Calculations on MgZnPb₂As₄ (space group I4̄) (under uniaxial strain of +2.4% in the [100] direction) with vdW-DF3-opt1 yield a lowest ω_opt(Γ) (< 0 if imaginary) of 41.42 1/cm.
With r2SCAN, we obtain for Ga₄AlBN₆ (space group R3) (at 8 GPa) a V/N of 9.8 Å³ per atom.